Simulation summary

compound  system  theory  remark  energy of the crystal that it was cut from relative to the bulk monoclinic (P21/c) phase [meV per cation]
Pbcn Hf0.5Zr0.5O2 (011) slab in vacuum (8 cation layers)  2 H2O adsorbed on each side of the slab per 38 Å² cell, Hf and Zr on alternating planes, indexed to a 4.9 × 5.7 × 5.2 Å bulk cell  LDA on r²SCAN+rVV10 geometries  not checked against measurements  194.4